| Crystal | Symmetry | System | Functional | Result |
|---|---|---|---|---|
| Ta2N (tantalum heminitride) | P-31m, trigonal | +1.2% [1-100] uniaxial strain | rev-vdW-DF2 | average DOS within approximately ±0.2 eV of the Fermi level 0.356 states/eV per atom |
| NaGaP | C2/m | - | TM | calculated electronic band gap 0.62 eV |